{"formula": "wurtzite ZnO", "case": "P63mc phase, no external stress", "xc": "r2SCAN+rVV10", "remark": "not checked against measurements; the wurtzite cell's phonons weren't tested", "mean Zn–X distance (X = bonded atom) [Å]": 1.969, "effective number of nearest neighbors around Zn": 4}